Simulation summary

Crystal & Symmetry & Case & Method & Remark & Result & experiment \\
\hline
ZnCaPH & P3m1 & - & r²SCAN, averaged at 300 K & - & avg. mh* 0.44 m0 & - \\
AlBiCa2O6 & R-3 & - & a calculation of effective masses (r²SCAN on HSE06's structure, without spin-orbit coupling) & - & lowest hole effective mass in any crystal direction 1.93 m0; mh* along the heaviest direction 2.75 m0; splitting between the top two valence bands at the VBM 0.59 eV; smallest vertical gap to the next band up among states near the conduction band edge 3.78 eV; closest approach in energy of the top valence band to the next lower band around the VBM 0.19 eV & - \\
BiK3F6 & Fm-3m & - & HSE06, of the electrons alone, at long wavelengths & - & optical anisotropy Δn 0.000; refraction index 1.410 & - \\
Ti2Re & I4/mmm & - & r2SCAN & - & theoretical density 9.73 g cm⁻³; decomposition energy (negative if stable) 15 meV/atom; atomisation energy per atom 5.96 eV atom⁻¹; electronic density of states at the Fermi level N(EF) 0.55 per eV per atom & - \\
Al2FeTi & P4/mmm & - & r2SCAN & - & magnetic moment 0.00 μB per atom & - \\
chalcopyrite InCuTe2 & - & - & HSE06 & - & calculated energy band gap 1.02 eV & band gap 0.95 eV (chalcopyrite, 298 K) \\
K3PO2S2 & Cmc21 & - & r²SCAN+rVV10 & - & theoretical density 2.19 g cm⁻³; decomposition energy (negative if stable) 65 meV/atom; atomisation energy per atom 4.04 eV atom⁻¹ & - \\
RuMg2Lu2 & I4/mmm & - & isotropic Eliashberg theory in PBEsol & - & isotropic Eliashberg Tc 0.0 K & - \\
InScCu2O4 & R-3m & - & HSE06 & - & calculated lowest direct bandgap 3.11 eV; theoretical density 5.50 g cm⁻³; decomposition energy (negative if stable) 3 meV/atom & - \\
Cs2SiH2Cl4 & I4/mmm & - & r²SCAN+rVV10 & - & theoretical density 2.89 g cm⁻³; decomposition energy (negative if stable) 16 meV/atom; atomisation energy per atom 3.26 eV atom⁻¹ & - \\
FeTaP & F-43m & - & Slack's formula on r²SCAN's elastic constants & - & κ_lat at 300 K from Slack's equation 38.5 W/mK & - \\
Yb2SnGe2 & P4/mbm & - & phonons alone in r²SCAN, at 300 K & - & electron mean free path λ at 300 K (r2SCAN) 5.6 nm & - \\
Cs3AsO4 & I-42m & gap: HSE06, wavelength: 589, thickness: 500 & r²SCAN with independent particles and HSE06's gap & - & high-frequency dielectric constant ε∞ in the independent-particle approximation 2.76 & - \\
Zn2AuRb & R-3m & - & r2SCAN & - & formation enthalpy -0.24 eV atom⁻¹ & - \\
cubic spinel Ga2ZnO4 & - & - & HSE06 & - & calculated energy band gap 4.39 eV & - \\
HfSiSe & P4/nmm & wavelength: 633, thickness: 10 & PBEsol & - & C* 0.00; solar absorptivity of a planar surface 52 %; T_vis (10 nm film) 29 %; width of the spectral range with hyperbolic behavior 0.02 eV & - \\
MgRb2SiS4 & C2 & - & r²SCAN+rVV10 & - & magnetic moment 0.00 μB per atom & - \\
LiCaFeAs2 & P21/c & - & PBEsol & - & magnetic moment 0.00 μB per atom & - \\
Ag2Cs2Cl & P4/mmm & - & r²SCAN+rVV10 & - & theoretical density 5.33 g cm⁻³; decomposition energy (negative if stable) 120 meV/atom; atomisation energy per atom 2.65 eV atom⁻¹; electronic density of states at the Fermi level N(EF) 0.25 per eV per atom & - \\
Cu2SiSe3 & Cc & - & r²SCAN, averaged at 300 K & - & avg. mh* 0.63 m0 & - \\
Cd5RuSc4 & P4/m & - & r2SCAN & - & current spin polarization P (majority minus minority) 0.0 %; smallest principal plasma frequency 3.56 eV; largest principal value of the plasma frequency tensor 3.60 eV; ρ0λ 17.9 10⁻¹⁶ Ω m²; ρλ along the best axis 17.4 10⁻¹⁶ Ω m²; product of bulk resistivity and mean free path along the least favourable axis 19.1 10⁻¹⁶ Ω m² & - \\
PbIBr & Pnma & - & HSE06 & - & calculated energy band gap 3.26 eV & - \\
TiO5C2 & Immm & - & r²SCAN+rVV10 & - & formation enthalpy -1.86 eV atom⁻¹ & - \\
PdPt4PbGe & P4/mmm & - & PBEsol with the coupling to phonons & - & electronic specific heat coefficient γ 2.69 mJ/(mol K²) & - \\
2H-TaSe2 & - & - & r²SCAN+rVV10 & - & formation enthalpy -0.94 eV atom⁻¹ & - \\
Zr14CoNi2Cu17 & P1 & - & r2SCAN & - & current spin polarization P (majority minus minority) -12 %; smallest principal plasma frequency 1.13 eV; largest principal value of the plasma frequency tensor 1.44 eV; ρ0λ 38.7 10⁻¹⁶ Ω m²; ρλ along the best axis 32.1 10⁻¹⁶ Ω m²; product of bulk resistivity and mean free path along the least favourable axis 47.7 10⁻¹⁶ Ω m² & - \\
Be2Ni4H & P4/mmm & - & PBEsol & - & magnetic moment 0.00 μB per atom & - \\
CuAlSeS & Pmm2 & - & an optimally tuned hybrid (PBE-based) & - & tuned short-range Hartree–Fock exchange fraction 26.5 %; WF spread Ω for the orbital used to tune the hybrid 3.83 Å² & - \\
WO3N2H4 & P3221 & - & r²SCAN+rVV10 & - & theoretical density 4.99 g cm⁻³; atomisation energy per atom 4.65 eV atom⁻¹ & - \\
Li2NiN & P6/mmm & - & r²SCAN+rVV10 & the magnetic order is undecided & largest local moment 0.07 μ_B; magnetization 0.02 T; magnitude of the spin polarization at the Fermi level 4 %; lowest energy among non-FM spin configurations, referenced to FM 0.0 meV per magnetic atom & - \\
ScHo3As4 & Pm-3m & - & PBEsol, Reuss's bound at 300 K & - & PBEsol-calculated K_Reuss at 300 K 83.2 GPa & - \\
SnSiTe5 & I-4 & - & r2SCAN & - & magnetic moment 0.00 μB per atom & - \\